Computed values

formula, space group, case, theory, net μ_spin per cell [μ_B], maximum spin magnetic moment on a single atom [μ_B]
WCl₄, C2/m, "neutral Cl interstitial, 40-atom supercell", optB88-vdW, 0.934, 0.281
Ga₆NP₅, C222, "neutral P interstitial, 24-atom supercell", PBEsol, 1, 0.130